{"formula": "rhombohedral Tl2InTiCl6", "sg": "R-3", "xc": "HSE06", "remark": "doubtful: the cell's symmetry or starting geometry may have kept it from a lower structure", "theoretical widest gap near the Fermi level [eV]": 2.483, "theoretical gap between filled and empty levels [eV]": 2.483}
{"formula": "hexagonal MgYRh", "sg": "P-62m", "xc": "PET-OMAD-S (machine-learned potential)", "remark": "without LO-TO splitting", "top optical phonon [cm⁻¹]": 311}
{"formula": "monoclinic Ag4Hg2Sn2SeS3Te4", "sg": "Cm", "xc": "HSE06", "theoretical band gap [eV]": 0.28}
{"formula": "ScMnCo2C", "sg": "P2/m", "case": "neutral Sc vacancy, 30-atom cell", "xc": "BEEF-vdW", "density of states within about 0.4 eV of the Fermi level [states/eV per atom]": 0.728, "spin polarisation near the Fermi level [%]": -42.11, "net spin moment of the cell [μB]": 15.08, "largest spin moment on one atom [μB]": 1.948}
{"formula": "monoclinic NaRuPb2O6 (001)", "sg": "P2_1/c", "case": "4.0 Å thick", "xc": "r²SCAN", "net moment [μB per atom]": 0.10}
{"formula": "monoclinic LiPoO2Br", "sg": "P2_1/m", "xc": "r²SCAN", "energy of formation [eV per atom]": -1.41}
{"formula": "TiMo3", "sg": "Fm-3m", "case": "Ta substituting for Ti, 1 in 8", "xc": "LDA", "density of states within about 0.4 eV of the Fermi level [states/eV per atom]": 0.769}
{"formula": "OsBiSe", "sg": "P21/c", "case": "(010) surface, 12.8 Å film", "xc": "optPBE-vdW", "remark": "doubtful: it includes the strain energy of another functional's geometry", "surface energy [J/m²]": 0.99}
{"formula": "Bi2Sb2S3Te3", "sg": "P2/m", "case": "sheet, 2 layers", "xc": "r2SCAN+D4", "cleavage energy [J/m²]": 0.23}
{"formula": "tetragonal Ba2IrAgC", "sg": "P4/mmm", "case": "neutral iridium-on-silver antisite defect, 30 atoms per supercell, pure elements as reference", "xc": "r2SCAN+rVV10", "remark": "doubtful: it includes the strain energy of another functional's geometry", "defect formation energy [eV]": 1.18}
{"formula": "tetragonal Mn3Ni2 (001)", "sg": "P4/mmm", "case": "7.6 Å thick", "xc": "PBEsol+DMFT", "largest lasting moment of a d shell in the paramagnet [μB]": 3.562, "largest instantaneous moment of a d shell [μB]": 3.713}
{"formula": "rock-salt SrO", "sg": "Fm-3m", "case": "H substituting for O, 1 in 16", "xc": "r²SCAN", "lattice constant a [Å]": 5.175, "mean distance from the doped site to its 6 nearest neighbours [Å]": 2.684, "change in volume per atom [%]": 0.301}
{"formula": "tetragonal Sc2Ge (101)", "sg": "P4/nmm", "case": "10.6 Å thick", "xc": "LDA", "density of states within about 0.2 eV of the Fermi level [states/eV per atom]": 1.394}
{"formula": "monoclinic RbKAuSb", "sg": "P2_1/m", "case": "calcium on the rubidium site, 1/8 substitution", "xc": "SCAN+rVV10", "theoretical widest gap near the Fermi level [eV]": 0.680, "theoretical gap between filled and empty levels [eV]": 0.000}
{"formula": "rhombohedral InGa3PAs3 (11-20)", "sg": "R3m", "case": "10.1 Å thick", "xc": "PBEsol", "electron affinity [eV]": 4.24}
{"formula": "AgGaSTe", "sg": "Cc", "case": "(010) surface, 8.4 Å film", "xc": "LDA", "ionization potential [eV]": 5.48}
{"formula": "CrMnIrSi", "case": "(110) film, about 8 Å thick, with Nb for the outermost Cr", "xc": "SOGGA", "remark": "doubtful", "work function [eV]": 4.49}
{"formula": "Sr2Pd4InGa", "sg": "C2/c", "xc": "PET-OMat-S (machine-learned potential)", "energy of formation [eV per atom]": -0.67}
{"formula": "monoclinic CaSb3", "sg": "C2/m", "case": "neutral vacant calcium site, 32-site supercell", "xc": "LDA", "density of states within about 0.4 eV of the Fermi level [states/eV per atom]": 0.309}
{"formula": "Ba4Au3", "case": "(10-11) surface slab, thickness ~9 Å, Ca replacing the outermost Ba atoms", "xc": "PBEsol", "density of states within about 0.2 eV of the Fermi level [states/eV per atom]": 0.952}
{"formula": "triclinic Au2GeBi2 (010)", "sg": "P-1", "case": "18.0 Å thick", "xc": "PBEsol", "surface energy [J/m²]": 0.63}
{"formula": "YAuBi2", "sg": "P4/mmm", "case": "Pb substituting for Bi, 1 in 16", "xc": "BEEF-vdW", "remark": "doubtful: it includes the strain energy of another functional's geometry", "substitution energy [eV]": 0.10}
{"formula": "monoclinic LaY2BiTe2", "sg": "C2/m", "xc": "PET-OMAD-S (machine-learned potential)", "bulk modulus [GPa]": 61}
{"formula": "monoclinic Ti8C2N (001)", "sg": "C2/m", "case": "13.4 Å thick", "xc": "PBEsol", "surface energy [J/m²]": 1.99}
{"formula": "monoclinic Si7C", "sg": "Pm", "case": "magnesium on the silicon site (site 2 of 7), 1/28 substitution", "xc": "r²SCAN", "density of states within about 0.4 eV of the Fermi level [states/eV per atom]": 0.117}
{"formula": "Nb3Hg2", "sg": "I4/mmm", "xc": "PET-MAD-S 1.6 (machine-learned potential)", "shear modulus (Hill average) [GPa]": 31.72, "Young's modulus (Hill average) [GPa]": 87.45, "Poisson's ratio (Hill average)": 0.379, "longitudinal speed of sound in a polycrystal [km/s]": 3.708, "transverse speed of sound in a polycrystal [km/s]": 1.640, "elastic Debye temperature [K]": 206.0}
{"formula": "ScPd2Cu", "case": "(100) film, about 10 Å thick ({110} on the underlying tetragonal axes), with Ag for the outermost Cu", "xc": "r²SCAN", "density of states within about 0.2 eV of the Fermi level [states/eV per atom]": 0.433}
{"formula": "KTlAu2Te2", "sg": "P-3m1", "case": "(11-20) surface, 7.0 Å film", "xc": "MS0", "theoretical smallest direct gap [eV]": 1.091}
{"formula": "monoclinic TaMo3Se8", "sg": "Pm", "xc": "vdW-DF3-opt1", "remark": "doubtful: it includes the strain energy of another functional's geometry", "energy of formation [eV per atom]": -0.73}
{"formula": "rhombohedral CdMnBr4", "sg": "R-3m", "case": "neutral vacant bromine site (next to 3 Cd), 24-site supercell", "xc": "r2SCAN+rVV10", "mean outward shift of the defect site's first shell of neighbours [Å]": -0.113, "largest shift of a host atom [Å]": 0.129}
{"formula": "tetragonal NaLiFe2P2", "sg": "P4mm", "case": "antimony on the phosphorus site (site 2 of 2), 1/8 substitution", "xc": "r²SCAN", "lattice constant a [Å]": 3.761, "lattice constant c [Å]": 6.489, "mean distance from the doped site to its 4 nearest neighbours [Å]": 2.491, "change in volume per atom [%]": 3.196}
{"formula": "orthorhombic Pb2SeTe (100)", "sg": "Pmmn", "case": "4.4 Å thick", "xc": "r²SCAN", "surface energy [J/m²]": 0.21}